Formula & Space group & Theory & Remark & Result \\
\hline
Ga$_{2}$Ti & P6/mmm & DFT (PBEsol) & doubtful & spin polarisation of the electronic states near the Fermi level 23.51 % \\
CuZn2O3 & I4/mmm & r2SCAN+D3(BJ) & - & spin polarisation of the electronic states near the Fermi level -93.75 %; largest on-site spin moment 0.627 μ_B \\